Calculated properties

With HSE06, we obtain for Pt on Ga's site in zinc-blende GaAs (F-43m) (charge +1, spin 1, about Cs symmetry, nucleus: As with 4 Ga at 2.45 to 2.46 Å, 6.2 Å from the atom with the most spin, mean of 2 alike, the higher in isotropic coupling's size of 2 such) (remark: the ground state is unsure; sensitive to the k-mesh) a C$_Q$(⁷⁵As) of 13.9 MHz, a quadrupolar asymmetry parameter η$_Q$ of 0.07, a net unpaired spin inside the atomic Voronoi polyhedron of 0.026 electrons, a site-projected net spin of s character (PAW sphere) of 0.002 electrons and a PAW-sphere p spin population of the atom of 0.013 electrons.